- TiTaSi4 in Amm2: PBE ρ 6.431 g/cm³, ⟨dNN⟩ 2.520 Å, lattice parameter along the a axis 3.591 Å, lattice constant b 3.558 Å, cell length c 13.79 Å, ⟨dNN⟩ (Ta site, 10-fold coordination) 2.722 Å
- Mg2ZnO3 in C2/m: PBE ρ 4.581 g/cm³, ⟨dNN⟩ 2.123 Å, lattice parameter along the a axis 5.245 Å, lattice constant b 9.078 Å, cell length c 5.235 Å, lattice angle β of the conventional cell 109.6 degrees